formula	symmetry	system	theory	result
NbSe4	P4/mcc	-	r2SCAN+DMFT at 600 K with a fixed double counting	relative DMFT spectral weight of the magnetic ions at the poorer gap edge (taken as 0 for no gap or a gap set by a wide band) 0.00 %
rhombohedral LiScSe2	R-3m, no. 166	-	r2SCAN meta-GGA	volume 20.6 A^3/atom
Lu2MnSn2	C2/m	-	r2SCAN meta-GGA	magnetic moment 0.00 μB/atom
orthorhombic LaRhHg	Cmcm, no. 63	(111) slab	r2SCAN meta-GGA	vacuum work function 3.43 eV